{"compound": "reaction Ru(PhEt)(chd)(g) + 5 CH3CH(CH3)OH(g) → Ru(s) + 5 CH3C(CH3)O(g) + 7 C2H4(g)", "system": "PhEt: ethylbenzene, chd: 1,3-cyclohexadiene", "method": "ωB97M-V with measured sublimation enthalpies", "remark": "this method missed its lab check", "change in enthalpy on reaction, ΔH, at 298 K [eV]": 4.30}
{"compound": "reaction Pt(CH3)2(cod)(g) + SiCl4(g) → PtSi(s) + 2 CH2CHCCH(g) + 2 CH3(g) + 4 HCl(g)", "system": "cod: 1,5-cyclooctadiene", "method": "ωB97M-V with measured sublimation enthalpies and rev-vdW-DF2's formation energy of the solid", "remark": "this method missed its lab check", "change in enthalpy on reaction, ΔH, at 298 K [eV]": 9.34}
{"compound": "reaction MoO2(acac)2(g) + 3 H2O(g) → Mo(s) + 1/2 C2H4(g) + 9 HCHO(g)", "system": "acac: acetylacetonate", "method": "ωB97M(2) with measured sublimation enthalpies", "remark": "the same calculation in ωB97M-V missed its lab check", "change in enthalpy on reaction, ΔH, at 298 K [eV]": 10.64}
{"compound": "reaction NiCp(NO)(g) + Si2H6(g) → NiSi2(s) + CpH(g) + 5/2 H2(g) + NO(g)", "method": "ωB97M-V with measured sublimation enthalpies and rev-vdW-DF2's formation energy of the solid", "remark": "this method missed its lab check", "change in enthalpy on reaction, ΔH, at 298 K [eV]": -2.11}
{"compound": "reaction 6 AlH3(N(CH3)3)(g) + Ru(CO)4(g) → RuAl6(s) + 6 N(CH3)3(g) + 4 CO(g) + 9 H2(g)", "method": "ωB97M-V with measured sublimation enthalpies and rev-vdW-DF2's formation energy of the solid", "remark": "this method missed its lab check", "change in enthalpy on reaction, ΔH, at 298 K [eV]": -1.03}
{"compound": "reaction Rh(acac)(CO)2(g) + 1/2 SiH4(g) → Rh(s) + 1/2 SiH3OC(CH3)(CHC(CH3)(O))(g) + 2 CHCOH(g) + 1/2 CO2(g)", "system": "acac: acetylacetonate", "method": "CCSD(T) with measured sublimation enthalpies", "change in enthalpy on reaction, ΔH, at 298 K [eV]": 4.52}
{"compound": "reaction 1/2 [IrCl3]2(g) → Ir(s) + 3/2 Cl2(g)", "method": "ωB97M(2) with measured sublimation enthalpies", "remark": "the same calculation in ωB97M-V missed its lab check", "change in enthalpy on reaction, ΔH, at 298 K [eV]": 1.08}
{"compound": "reaction Co(acac)3(g) + 2 SiHCl3(g) + 13/2 H2(g) → CoSi2(s) + 2 CH2CO(g) + 5 C2H4(g) + CO(g) + 6 HCl(g) + 3 H2O(g)", "system": "acac: acetylacetonate", "method": "ωB97M-V with measured sublimation enthalpies and rev-vdW-DF2's formation energy of the solid", "remark": "this method missed its lab check", "change in enthalpy on reaction, ΔH, at 298 K [eV]": 7.99}
{"compound": "reaction 2 Ni(Me-amd)2(g) + SiH4(g) → Ni2Si(s) + 2 HMe-amd(g) + 2 CH3NCCH2(g) + 2 CH2NH(g) + 2 H2(g)", "system": "HMe-amd: N,N'-dimethylacetamidine, Me-amd: N,N'-dimethylacetamidinate", "method": "ωB97M(2) with measured sublimation enthalpies and rev-vdW-DF2's formation energy of the solid", "remark": "the same calculation in ωB97M-V missed its lab check", "change in enthalpy on reaction, ΔH, at 298 K [eV]": 2.60}
{"compound": "reaction Rh(C2H4)2Cp(g) + 3/2 SiH2Cl2(g) → RhSi(s) + CpH(g) + 1/2 SiCl2(g) + 2 C2H4(g) + 2 HCl(g)", "method": "ωB97M(2) with measured sublimation enthalpies and rev-vdW-DF2's formation energy of the solid", "remark": "the same calculation in ωB97M-V missed its lab check", "change in enthalpy on reaction, ΔH, at 298 K [eV]": 1.00}
{"compound": "formation of solid TiSi from gaseous TiBr4 and Si3H8 with release of 2 SiBr2(g) and 4 H2(g)", "method": "CCSD(T) with measured sublimation enthalpies and rev-vdW-DF2's formation energy of the solid", "change in enthalpy on reaction, ΔH, at 298 K [eV]": 2.25}
{"compound": "reaction TiCl4(g) + 3 Al(CH3)3(g) → Al3Ti(s) + 5/2 C2H6(g) + 4 CH3Cl(g)", "method": "ωB97M(2) with measured sublimation enthalpies and rev-vdW-DF2's formation energy of the solid", "remark": "the same calculation in ωB97M-V missed its lab check", "change in enthalpy on reaction, ΔH, at 298 K [eV]": 2.64}
{"compound": "reaction Mo((CH3)3CN)2(N(CH3)2)2(g) + 4 SiH3Cl(g) → MoSi2(s) + (CH3)3CNH2(g) + CH3C(CH2)CH3(g) + 2 CH3NCH2(g) + 2 SiCl2(g) + 5 H2(g) + NH3(g)", "method": "ωB97M-V with measured sublimation enthalpies and rev-vdW-DF2's formation energy of the solid", "remark": "this method missed its lab check", "change in enthalpy on reaction, ΔH, at 298 K [eV]": 0.90}
{"compound": "reaction 3 MoO2Cl2(g) + 5 Si2Cl6(g) + 6 H2(g) → Mo3Si(s) + 9 SiCl4(g) + 6 H2O(g)", "method": "ωB97M-V with measured sublimation enthalpies and rev-vdW-DF2's formation energy of the solid", "remark": "this method missed its lab check", "change in enthalpy on reaction, ΔH, at 298 K [eV]": -10.51}
{"compound": "reaction Ti(CH3)2Cp2(g) + 2 SiH2Cl2(g) → TiSi2(s) + 12/5 CpH(g) + 4/5 H2(g) + 4 HCl(g)", "method": "CCSD(T) with measured sublimation enthalpies and rev-vdW-DF2's formation energy of the solid", "change in enthalpy on reaction, ΔH, at 298 K [eV]": 3.83}
{"compound": "reaction 3/2 [Al(N(CH3)2)3]2(g) + Ni(CH2CHCH2)2(g) + 5/2 H2(g) → NiAl(s) + 2 Al(CH2CHCH2)(N(CH3)2)2(g) + 5 HN(CH3)2(g)", "method": "ωB97M(2) with measured sublimation enthalpies and rev-vdW-DF2's formation energy of the solid", "remark": "the same calculation in ωB97M-V missed its lab check", "change in enthalpy on reaction, ΔH, at 298 K [eV]": 3.87}